DFT results

Calculations on IrNb4Ru5 (space group P-1) with DFT-r2SCAN yield an ε″ (interband, 0.5 eV) of 70, an ε″ (interband, 0.75 eV) of 56, an ε″ (interband, 1 eV) of 43, an ε″ (interband, 1.25 eV) of 42, an ε″ (interband, 1.5 eV) of 41 and an ε″ (interband, 2 eV) of 39.

With r2SCAN+rVV10, we obtain for S2Ta3 (space group I4/mmm) an ε″ (interband, 0.5 eV) of 64, an ε″ (interband, 0.75 eV) of 45, an ε″ (interband, 1 eV) of 29, an ε″ (interband, 1.25 eV) of 25, an ε″ (interband, 1.5 eV) of 26 and an ε″ (interband, 2 eV) of 16.

With DFT-r2SCAN, we obtain for C2HfNb (space group P4/mmm) an ε″ (interband, 0.5 eV) of 14, an ε″ (interband, 0.75 eV) of 12, an ε″ (interband, 1 eV) of 8.8, an ε″ (interband, 1.25 eV) of 7.6, an ε″ (interband, 1.5 eV) of 6.7 and an ε″ (interband, 2 eV) of 6.9.

Calculations on Au2PdSn (space group P4/mmm) with DFT-r2SCAN yield an ε″ (interband, 0.5 eV) of 49, an ε″ (interband, 0.75 eV) of 32, an ε″ (interband, 1 eV) of 22, an ε″ (interband, 1.25 eV) of 18, an ε″ (interband, 1.5 eV) of 15 and an ε″ (interband, 2 eV) of 11.

With DFT-r2SCAN, we obtain for ordered Pt3In0.5Ga0.5 (space group P4/mmm) an ε″ (interband, 3 eV) of 15 and an ε″ (interband, 5 eV) of 7.8.

Calculations on Cu6MgZn5 (space group Cmmm) with DFT-r2SCAN yield an ε″ (interband, 0.5 eV) of 117, an ε″ (interband, 0.75 eV) of 27, an ε″ (interband, 1 eV) of 8.9, an ε″ (interband, 1.25 eV) of 4.0, an ε″ (interband, 1.5 eV) of 2.2 and an ε″ (interband, 2 eV) of 1.0.

Calculations on La6P2Sb3Te (space group C2/m) with r2SCAN+rVV10 yield an ε″ (interband, 3 eV) of 10 and an ε″ (interband, 5 eV) of 7.9.

With DFT-r2SCAN, we obtain for Ti (titanium) (space group P6/mmm) an ε″ (interband, 3 eV) of 20 and an ε″ (interband, 5 eV) of 7.1.

With DFT-r2SCAN, we obtain for FeNbTi2 (space group P4/mmm) an ε″ (interband, 3 eV) of 24 and an ε″ (interband, 5 eV) of 10.

With DFT-r2SCAN, we obtain for F12Na3Zn4 (space group Im-3) an ε″ (interband, 3 eV) of 0.02 and an ε″ (interband, 5 eV) of 0.00.

With DFT-r2SCAN, we obtain for Rh6Si4Sr (space group P-6m2) an ε″ (interband, 0.5 eV) of 30, an ε″ (interband, 0.75 eV) of 33, an ε″ (interband, 1 eV) of 35, an ε″ (interband, 1.25 eV) of 27, an ε″ (interband, 1.5 eV) of 25 and an ε″ (interband, 2 eV) of 23.

With DFT-r2SCAN, we obtain for Be5Hf (space group P6/mmm) an ε″ (interband, 3 eV) of 15 and an ε″ (interband, 5 eV) of 8.1.

With DFT-r2SCAN, we obtain for Sc5GaS4 (space group I4/m) an ε″ (interband, 3 eV) of 6.8 and an ε″ (interband, 5 eV) of 5.2.

With DFT-r2SCAN, we obtain for AgCu5Zn6 (space group Cmmm) an ε″ (interband, 3 eV) of 10 and an ε″ (interband, 5 eV) of 5.3.

Calculations on TbCo2Si2 (space group I4/mmm) with DFT-r2SCAN yield an ε″ (interband, 3 eV) of 12 and an ε″ (interband, 5 eV) of 7.2.

With DFT-r2SCAN, we obtain for Hf2PtRh (space group Pmc21) an ε″ (interband, 0.5 eV) of 67, an ε″ (interband, 0.75 eV) of 45, an ε″ (interband, 1 eV) of 31, an ε″ (interband, 1.25 eV) of 19, an ε″ (interband, 1.5 eV) of 18 and an ε″ (interband, 2 eV) of 16.

Calculations on Hf2SnN (space group R3m) with DFT-r2SCAN yield an ε″ (interband, 0.5 eV) of 33, an ε″ (interband, 0.75 eV) of 44, an ε″ (interband, 1 eV) of 33, an ε″ (interband, 1.25 eV) of 26, an ε″ (interband, 1.5 eV) of 20 and an ε″ (interband, 2 eV) of 18.

Calculations on CrFeNb2 (space group Fm-3m) with DFT-r2SCAN yield an ε″ (interband, 3 eV) of 23 and an ε″ (interband, 5 eV) of 16.

With DFT-r2SCAN, we obtain for YNi2Al5 (space group Immm) an ε″ (interband, 0.5 eV) of 34, an ε″ (interband, 0.75 eV) of 29, an ε″ (interband, 1 eV) of 27, an ε″ (interband, 1.25 eV) of 21, an ε″ (interband, 1.5 eV) of 19 and an ε″ (interband, 2 eV) of 28.

Calculations on GaHf5S8 (space group C2/m) with DFT-r2SCAN yield an ε″ (interband, 0.5 eV) of 37, an ε″ (interband, 0.75 eV) of 22, an ε″ (interband, 1 eV) of 18, an ε″ (interband, 1.25 eV) of 14, an ε″ (interband, 1.5 eV) of 11 and an ε″ (interband, 2 eV) of 4.3.

With DFT-r2SCAN, we obtain for Cu6MgO8 (space group Fm-3m) an ε″ (interband, 0.5 eV) of 18, an ε″ (interband, 0.75 eV) of 14, an ε″ (interband, 1 eV) of 8.2, an ε″ (interband, 1.25 eV) of 3.2, an ε″ (interband, 1.5 eV) of 4.0 and an ε″ (interband, 2 eV) of 5.9.

Calculations on Ca6GaIn5 (space group Cmmm) with DFT-r2SCAN yield an ε″ (interband, 0.5 eV) of 6.5, an ε″ (interband, 0.75 eV) of 9.6, an ε″ (interband, 1 eV) of 12, an ε″ (interband, 1.25 eV) of 16, an ε″ (interband, 1.5 eV) of 20 and an ε″ (interband, 2 eV) of 10.

With DFT-r2SCAN, we obtain for Zr3Al3C5 (space group P63/mmc) an ε″ (interband, 0.5 eV) of 0.00, an ε″ (interband, 0.75 eV) of 0.00, an ε″ (interband, 1 eV) of 0.11, an ε″ (interband, 1.25 eV) of 2.8, an ε″ (interband, 1.5 eV) of 19 and an ε″ (interband, 2 eV) of 7.1.

With DFT-r2SCAN, we obtain for Mg14SiY (space group Amm2) an ε″ (interband, 0.5 eV) of 181, an ε″ (interband, 0.75 eV) of 105, an ε″ (interband, 1 eV) of 68, an ε″ (interband, 1.25 eV) of 44, an ε″ (interband, 1.5 eV) of 30 and an ε″ (interband, 2 eV) of 17.

Calculations on Pt4Rh3Ru2 (space group C2/m) with DFT-r2SCAN yield an ε″ (interband, 0.5 eV) of 294, an ε″ (interband, 0.75 eV) of 157, an ε″ (interband, 1 eV) of 91, an ε″ (interband, 1.25 eV) of 61, an ε″ (interband, 1.5 eV) of 47 and an ε″ (interband, 2 eV) of 33.

With DFT-r2SCAN, we obtain for As4Ni6Sc (space group P-6m2) an ε″ (interband, 0.5 eV) of 82, an ε″ (interband, 0.75 eV) of 52, an ε″ (interband, 1 eV) of 34, an ε″ (interband, 1.25 eV) of 21, an ε″ (interband, 1.5 eV) of 17 and an ε″ (interband, 2 eV) of 15.

Calculations on Ni4Y3Zn2 (space group Amm2) with DFT-r2SCAN yield an ε″ (interband, 3 eV) of 13 and an ε″ (interband, 5 eV) of 5.1.

With DFT-r2SCAN, we obtain for NbPd2Pt5 (space group I4/mmm) an ε″ (interband, 3 eV) of 19 and an ε″ (interband, 5 eV) of 5.5.

Calculations on Mo2IrPt (space group Pmmm) with DFT-r2SCAN yield an ε″ (interband, 3 eV) of 31 and an ε″ (interband, 5 eV) of 12.

With DFT-r2SCAN, we obtain for As3AuBa2Pt4 (space group P-4m2) an ε″ (interband, 0.5 eV) of 42, an ε″ (interband, 0.75 eV) of 30, an ε″ (interband, 1 eV) of 17, an ε″ (interband, 1.25 eV) of 14, an ε″ (interband, 1.5 eV) of 16 and an ε″ (interband, 2 eV) of 16.

Calculations on In4Mo (space group Im-3m) with DFT-r2SCAN yield an ε″ (interband, 3 eV) of 17 and an ε″ (interband, 5 eV) of 7.2.

With DFT-r2SCAN, we obtain for PtAuSn2 (space group P-3m1) an ε″ (interband, 0.5 eV) of 57, an ε″ (interband, 0.75 eV) of 38, an ε″ (interband, 1 eV) of 31, an ε″ (interband, 1.25 eV) of 30, an ε″ (interband, 1.5 eV) of 28 and an ε″ (interband, 2 eV) of 24.